formula; system; method; remark; vacuum level of the positively polarized surface relative to the negatively polarized surface [eV]
(111) slab in vacuum with 5 cation layers cut from bulk rhombohedral HfO₂ (space group R3); indexed on a 5.1 × 5.1 × 5.1 Å cell, with 2 × (O replaced by NH) on each face per 44 Å² cell, faces named by its polarization as cut; LDA on r2SCAN+rVV10 geometries; "not checked against measurements; the film left that phase as it relaxed, and what it became depends on the search; sensitive to the arrangement of H"; 0.00
a free-standing (001) film of 6 cation layers cut from polar orthorhombic (Pca21) ZrO2; polar axis c, with 1 H2O taken up on each face per 27 Å² cell, faces named by its polarization as cut; r2SCAN on r2SCAN+rVV10 geometries; "not checked against measurements; the film left that phase as it relaxed, and what it became depends on the search; sensitive to the arrangement of H"; -0.42